First-principles data

HSE06 hybrid DFT run on tetragonal GeSi3 (space group P-4m2, No. 115), point defect Co_Ge, ordered phase of the alloy finished: r_min(Co–Si), charge state q = 0 = 2.31 Å, off-center distance of the Co dopant, charge state 0 = 0.04 Å, r_min(Co–Si), charge state q = -1 = 2.31 Å, off-center distance of the Co dopant, charge state -1 = 0.02 Å